Task: estimate the r2SCAN result for near-interfacial V_O defect with one Cl atom added, a-SiO$_2$ on a-InGaZnO$_4$ (1.2 Å into the a-InGaZnO$_4$ from interface 2) (remark: one site in one model; not checked against measurements).
Answer: binding energy (positive if bound) relative to a free Cl atom (charge +1 before and after) 4.25 eV, binding energy (positive if bound) relative to a free Cl atom (charge 0 before and after) 2.89 eV and binding energy (positive if bound) relative to a free Cl atom (Fermi level at the CBM of amorphous InGaZnO4) 3.70 eV

Task: estimate the HISS result for near-interfacial V_O defect with one Cl atom added, a-Al$_2$O$_3$ on a-InGaZnO$_4$ (0.2 Å into the a-InGaZnO$_4$ from interface 1) (remark: one site in one model; a lower structure may be missing; not checked against measurements).
Answer: binding energy (positive if bound) relative to a free Cl atom (Fermi level at the VBM of amorphous InGaZnO4) -0.30 eV and binding energy (positive if bound) relative to a free Cl atom (Fermi level at mid-gap of amorphous InGaZnO4) 1.48 eV